DFT results

Li2CuAlP2 [I-42d] by r2SCAN meta-GGA => calculated density 3.09 g/cm^3, formation energy ΔEcp relative to the most competing phases 32 meV atom⁻¹, cohesive energy 3.55 eV per atom
Sr2YPaO6 [Fm-3m] by r2SCAN meta-GGA => calculated density 5.95 g/cm^3, formation energy ΔEcp relative to the most competing phases 157 meV atom⁻¹, cohesive energy 6.60 eV per atom
La2Lu3Pd2Ag2 [Cmmm] by r2SCAN meta-GGA => calculated density 8.99 g/cm^3, formation energy ΔEcp relative to the most competing phases 87 meV atom⁻¹, cohesive energy 4.33 eV per atom, N(EF) 0.87 per eV per atom
rocksalt YAs by r2SCAN meta-GGA => calculated density 5.51 g/cm^3, formation energy ΔEcp relative to the most competing phases -292 meV atom⁻¹, cohesive energy 5.31 eV per atom, N(EF) 0.08 per eV per atom; vs experimental value: density = 5.59 g/cm³ (cubic), cohesive energy = 1043 kJ/mol (heats of formation)